First-principles data

Compound & Symmetry & Case & Functional & Remark & Result \\
\hline
cubic MgZrCo4 & F-43m, #216 & indium substitutional on magnesium, 1 out of 4 & HSE06 hybrid DFT & doubtful: it includes the strain energy of another functional's geometry & energy of substitution -0.5 eV \\
tetragonal KNa2VSe4 & I-42m, #121 & - & HSE06 hybrid DFT & - & theoretical minimum direct energy gap 1.920 eV \\
Cu8Au & Immm & - & PET-OMAD-S (machine-learned potential) & - & G_VRH 48.96 GPa; polycrystalline Young's modulus (Hill) 132.8 GPa; largest normal-mode wavenumber at the simulation cell's Brillouin-zone center 251.5 cm^-1; Hill-averaged Poisson ratio 0.356; polycrystalline longitudinal sound velocity 4.508 km s⁻¹; isotropic aggregate VS 2.131 km s⁻¹ \\
hexagonal Hf2Zr2Al3 & P6/mmm, #191 & tantalum substitutional on zirconium, 1 out of 12 & optB86b-vdW & - & electronic density of states near the Fermi level (within about 0.4 eV) 0.586 states/eV per atom \\